First-principles data

According to DFT-r2SCAN, InY2 (P63/mmc) (remark: metallic, and in good metals electrons carry most of the heat) has a B/G of 1.92, a longitudinal speed of sound of 4.11 km s⁻¹, a transverse sound velocity of 2.28 km s⁻¹, a vm of 2.54 km s⁻¹, a Debye temperature of 248 K and a theoretical minimum κL of 0.52 W m-1 K-1.